Computed values

BaGe2NbN5 (P212121) by r2SCAN+rVV10 -> D_calc 5.35 g/cm³, energy above the lowest-energy combination of other phases 18 meV atom⁻¹, cohesive energy Ec 5.32 eV/atom
LaCoC2 (Amm2) by r2SCAN -> D_calc 6.77 g/cm³, energy above the lowest-energy combination of other phases 22 meV atom⁻¹, cohesive energy Ec 6.25 eV/atom, total DOS at the Fermi energy 0.30 per eV per atom
BiFe2CrO6 (R3) by r2SCAN+U -> D_calc 6.88 g/cm³, energy above the lowest-energy combination of other phases 76 meV atom⁻¹
Ti2RuO5 (Pmn21) by r2SCAN+U -> D_calc 5.35 g/cm³, energy above the lowest-energy combination of other phases 56 meV atom⁻¹, total DOS at the Fermi energy 0.12 per eV per atom
InOsO4 (P21/c) by r2SCAN -> D_calc 8.64 g/cm³, energy above the lowest-energy combination of other phases 1 meV atom⁻¹, cohesive energy Ec 5.05 eV/atom
Al2MoTe4 (P21/m) by r2SCAN+rVV10 -> D_calc 4.77 g/cm³, energy above the lowest-energy combination of other phases 54 meV atom⁻¹, cohesive energy Ec 3.76 eV/atom, total DOS at the Fermi energy 0.21 per eV per atom
Sr3Au2O4 (P21/c) by r2SCAN -> D_calc 7.16 g/cm³, energy above the lowest-energy combination of other phases 92 meV atom⁻¹, cohesive energy Ec 4.63 eV/atom
Mg2O(CN2) (P4/mmm) by r2SCAN+rVV10 -> D_calc 2.28 g/cm³, energy above the lowest-energy combination of other phases 217 meV atom⁻¹, cohesive energy Ec 5.28 eV/atom
Fe3Ni3Sb4 (P2/m) by r2SCAN+rVV10 -> D_calc 8.42 g/cm³, energy above the lowest-energy combination of other phases 16 meV atom⁻¹, cohesive energy Ec 4.22 eV/atom, total DOS at the Fermi energy 0.49 per eV per atom
Sr2WO4S (Pna21) by r2SCAN -> D_calc 5.64 g/cm³, energy above the lowest-energy combination of other phases 138 meV atom⁻¹, cohesive energy Ec 5.88 eV/atom
SrTi2H6 (P21/m) by r2SCAN -> D_calc 3.27 g/cm³, energy above the lowest-energy combination of other phases 50 meV atom⁻¹, cohesive energy Ec 3.33 eV/atom, total DOS at the Fermi energy 0.22 per eV per atom
sodium hexafluoroantimonate (Fm-3m) by r2SCAN -> D_calc 2.98 g/cm³, energy above the lowest-energy combination of other phases 7 meV atom⁻¹, cohesive energy Ec 3.84 eV/atom
ZnIn2SiN4 (I-4) by r2SCAN -> D_calc 6.22 g/cm³, energy above the lowest-energy combination of other phases 53 meV atom⁻¹, cohesive energy Ec 4.24 eV/atom
Ag2HfO3 (P31m) by r2SCAN -> D_calc 8.06 g/cm³, energy above the lowest-energy combination of other phases 53 meV atom⁻¹, cohesive energy Ec 5.36 eV/atom
cubic perovskite lanthanum cobaltite by r2SCAN -> D_calc 7.50 g/cm³, energy above the lowest-energy combination of other phases 49 meV atom⁻¹, cohesive energy Ec 5.95 eV/atom [experiment: LaCoO3 (R-3c): density 7280 kg/m³, or 7.28 g/cm³ (298 K, from lattice constants)]
NbWS5 (P21/m) by r2SCAN+rVV10 -> D_calc 4.86 g/cm³, energy above the lowest-energy combination of other phases 61 meV atom⁻¹, cohesive energy Ec 5.25 eV/atom, total DOS at the Fermi energy 0.09 per eV per atom